Computed values

## CuAu-I ordered InGaAs2 (P-4m2), C on As's site next to Sn on In's site, In and Ga in alternate (001) planes (the real alloy is mostly random), charge 0, Cs symmetry, atom: the defect's C, with 2 Ga, 1 Sn and 1 In as neighbours
DFT-r2SCAN results
highest local vibrational mode (LVM) frequency with only this atom allowed to move: 509 cm⁻¹
Einstein-oscillator wavenumber ν̃_E for one atom vibrating along its second-stiffest axis in an otherwise rigid lattice: 505 cm⁻¹
single-atom vibrational frequency in the softest direction with all other atoms frozen: 493 cm⁻¹

## C (Fd-3m), B on C's site next to Si on C's site, charge +1, C3v symmetry, atom: the defect's B, with 3 C and 1 Si as neighbours
DFT-r2SCAN results
highest local vibrational mode (LVM) frequency with only this atom allowed to move: 1029 cm⁻¹
Einstein-oscillator wavenumber ν̃_E for one atom vibrating along its second-stiffest axis in an otherwise rigid lattice: 1023 cm⁻¹
single-atom vibrational frequency in the softest direction with all other atoms frozen: 822 cm⁻¹

## zinc-blende CdTe (F-43m), P on Te's site next to interstitial H, charge 0, C3v symmetry, atom: the defect's P, with 1 H and 3 Cd as neighbours
DFT-r2SCAN results
remark: the structure may be metastable in r2SCAN
highest local vibrational mode (LVM) frequency with only this atom allowed to move: 433 cm⁻¹
Einstein-oscillator wavenumber ν̃_E for one atom vibrating along its second-stiffest axis in an otherwise rigid lattice: 292 cm⁻¹
single-atom vibrational frequency in the softest direction with all other atoms frozen: 291 cm⁻¹

## monoclinic ZrO2 (P21/c), Li on Zr's site, charge -3, C1 symmetry, atom: the defect's Li, with 4 O as neighbours
PBEsol at r²SCAN's lattice results
highest local vibrational mode (LVM) frequency with only this atom allowed to move: 368 cm⁻¹

## α-quartz GeO2 (P3121), F on O's site next to Si on Ge's site, charge +1, C1 symmetry, atom: the defect's Si, with 1 F and 3 O as neighbours
DFT-r2SCAN results
highest local vibrational mode (LVM) frequency with only this atom allowed to move: 695 cm⁻¹
Einstein-oscillator wavenumber ν̃_E for one atom vibrating along its second-stiffest axis in an otherwise rigid lattice: 677 cm⁻¹
single-atom vibrational frequency in the softest direction with all other atoms frozen: 666 cm⁻¹

## 4H-silicon carbide, substitutional S impurity at the C site, 4H polytype, charge +2, C3v symmetry, atom: the defect's S, with 4 Si as neighbours
PBEsol at r²SCAN's lattice results
highest local vibrational mode (LVM) frequency with only this atom allowed to move: 401 cm⁻¹

## wurtzite zinc(II) oxide, substitutional Cu impurity at the Zn site paired with a substitutional Si impurity at the Zn site, charge +2, C1 symmetry, atom: the defect's Si, with 4 O as neighbours
DFT-r2SCAN results
highest local vibrational mode (LVM) frequency with only this atom allowed to move: 646 cm⁻¹
Einstein-oscillator wavenumber ν̃_E for one atom vibrating along its second-stiffest axis in an otherwise rigid lattice: 606 cm⁻¹
single-atom vibrational frequency in the softest direction with all other atoms frozen: 601 cm⁻¹

## 2H-MoS2 (P63/mmc), C on S's site next to a vacancy of S, 2H polytype, at the measured lattice, charge 0, C3v symmetry, atom: the defect's C, with 3 Mo as neighbours
DFT-r2SCAN results
highest local vibrational mode (LVM) frequency with only this atom allowed to move: 716 cm⁻¹
Einstein-oscillator wavenumber ν̃_E for one atom vibrating along its second-stiffest axis in an otherwise rigid lattice: 711 cm⁻¹
single-atom vibrational frequency in the softest direction with all other atoms frozen: 478 cm⁻¹

## zinc blende boron nitride, substitutional C impurity at the B site paired with a substitutional Mg impurity at the B site, charge 0, Cs symmetry, atom: the defect's C, with 4 N as neighbours
DFT-r2SCAN results
highest local vibrational mode (LVM) frequency with only this atom allowed to move: 1024 cm⁻¹
Einstein-oscillator wavenumber ν̃_E for one atom vibrating along its second-stiffest axis in an otherwise rigid lattice: 927 cm⁻¹
single-atom vibrational frequency in the softest direction with all other atoms frozen: 911 cm⁻¹